{"formula": "Zn2SnO4 (P4122) with H on 6.25% of the O sites (3.1×10²¹ cm⁻³)", "case": "periodic array of neutral dopants, site beside 3 Zn and 1 Sn, at the undoped r2SCAN lattice, site symmetry 1, no spin-orbit coupling", "xc": "LAK on r2SCAN geometries", "remark": "not checked against measurements; its carriers are neither clearly free nor bound", "energy of the lowest VBM-derived level in the doped crystal relative to the undoped VBM [eV]": -0.122, "share of the valence-band-edge spectral weight in the lowest split level [%]": 23, "shift caused by doping in the second lowest of the levels split from the top of the valence band [eV]": 0.031, "spectral weight carried by the second-lowest component of the split valence band maximum [%]": 50}
{"formula": "2H-MoS2 (P63/mmc) with Ti on 4.17% of the Mo sites (7.7×10²⁰ cm⁻³)", "case": "bulk layered crystal, periodic array of neutral dopants, at the undoped r2SCAN+rVV10 lattice, no spin-orbit coupling", "xc": "HSE06 on r2SCAN+rVV10 geometries", "remark": "not checked against measurements; the valence band edge is ill-defined", "energy of the lowest VBM-derived level in the doped crystal relative to the undoped VBM [eV]": -0.632, "share of the valence-band-edge spectral weight in the lowest split level [%]": 17, "shift caused by doping in the second lowest of the levels split from the top of the valence band [eV]": 0.284, "spectral weight carried by the second-lowest component of the split valence band maximum [%]": 81}
{"formula": "InGaZnO4 (R3m) with Sn on 25% of the Zn sites (3.1×10²¹ cm⁻³)", "case": "crystal with Ga and Zn in separate layers, periodic array of neutral dopants, at the undoped r2SCAN lattice, site symmetry m, no spin-orbit coupling", "xc": "TASK on r2SCAN geometries", "remark": "not checked against measurements; the host is distorted throughout the cell; another form is close in energy, and other methods may prefer it", "energy of the lowest VBM-derived level in the doped crystal relative to the undoped VBM [eV]": -0.390, "share of the valence-band-edge spectral weight in the lowest split level [%]": 31, "shift caused by doping in the second lowest of the levels split from the top of the valence band [eV]": -0.208, "spectral weight carried by the second-lowest component of the split valence band maximum [%]": 25}
{"formula": "SnO₂ (tetragonal, P42/mnm) with 3.12% Se occupancy of the O site (1.7×10²¹ cm⁻³)", "case": "periodic array of neutral dopants, at the undoped r2SCAN lattice, site symmetry m, no spin-orbit coupling", "xc": "DFT-r2SCAN", "remark": "not checked against measurements; another form is close in energy, and other methods may prefer it", "energy of the lowest VBM-derived level in the doped crystal relative to the undoped VBM [eV]": -0.146, "share of the valence-band-edge spectral weight in the lowest split level [%]": 78, "shift caused by doping in the second lowest of the levels split from the top of the valence band [eV]": 0.606, "spectral weight carried by the second-lowest component of the split valence band maximum [%]": 8}
{"formula": "4H-SiC (P63mc) with S on 6.25% of the Si sites (3.0×10²¹ cm⁻³)", "case": "periodic array of neutral dopants, site beside 4 C (quasi-cubic), at the undoped r2SCAN lattice, site symmetry m, no spin-orbit coupling", "xc": "TASK on r2SCAN geometries", "remark": "not checked against measurements", "energy of the lowest VBM-derived level in the doped crystal relative to the undoped VBM [eV]": -0.067, "share of the valence-band-edge spectral weight in the lowest split level [%]": 44, "shift caused by doping in the second lowest of the levels split from the top of the valence band [eV]": 0.183, "spectral weight carried by the second-lowest component of the split valence band maximum [%]": 33}
{"formula": "cubic SrTiO₃ (Pm-3m) with Ce at 3.7% of the Ti positions and a dopant density of 6.2 × 10²⁰ /cm³", "case": "periodic array of neutral dopants, at the undoped r2SCAN lattice, no spin-orbit coupling", "xc": "LAK on r2SCAN geometries", "remark": "not checked against measurements; forms that distort the whole host were lower", "energy of the lowest VBM-derived level in the doped crystal relative to the undoped VBM [eV]": -0.084, "share of the valence-band-edge spectral weight in the lowest split level [%]": 7, "shift caused by doping in the second lowest of the levels split from the top of the valence band [eV]": -0.022, "spectral weight carried by the second-lowest component of the split valence band maximum [%]": 91}
{"formula": "2H-MoTe2 (P63/mmc) with N on 6.25% of the Te sites (1.6×10²¹ cm⁻³)", "case": "bulk layered crystal, periodic array of neutral dopants, at the undoped r2SCAN+rVV10 lattice, no spin-orbit coupling", "xc": "TASK on r2SCAN+rVV10 geometries", "remark": "not checked against measurements", "energy of the lowest VBM-derived level in the doped crystal relative to the undoped VBM [eV]": -0.300, "share of the valence-band-edge spectral weight in the lowest split level [%]": 64, "shift caused by doping in the second lowest of the levels split from the top of the valence band [eV]": 1.325, "spectral weight carried by the second-lowest component of the split valence band maximum [%]": 10, "doping-induced shift of the third-lowest split valence band edge level [eV]": 1.750, "spectral weight of the third-lowest split valence-band-edge level [%]": 11}
{"formula": "AlP (space group F-43m) doped with Si to 1.5×10²¹ cm⁻³ (6.25% substitution of P)", "case": "periodic array of neutral dopants, at the undoped r2SCAN lattice, no spin-orbit coupling", "xc": "HSE06 on r2SCAN geometries", "remark": "not checked against measurements; its carriers are neither clearly free nor bound; the valence band edge is ill-defined", "energy of the lowest VBM-derived level in the doped crystal relative to the undoped VBM [eV]": -0.424, "share of the valence-band-edge spectral weight in the lowest split level [%]": 29, "shift caused by doping in the second lowest of the levels split from the top of the valence band [eV]": 0.425, "spectral weight carried by the second-lowest component of the split valence band maximum [%]": 69}